The reaction [C4H9S]* + MoO2Cl2 → Cl* + [C4H9S]MoO2Cl at a full inhibitor layer of butanethiol (bound by BuSH + F* → C4H9S* + HF; 4.2 per nm²), less one molecule per cell, on a-HfO2 (F coverage: 6.7 nm⁻²) (1.19 nm² cell) was studied in r²SCAN+rVV10 (remark: not checked against measurements; from a constrained structure, not a true saddle; one patch of a glass that a learned potential made; the slab has a lower form; the true top may be higher), where its transition-state energy (relative to the separated reactants) equals -0.35 eV and its activation barrier (from the adsorbed state) equals 0.77 eV.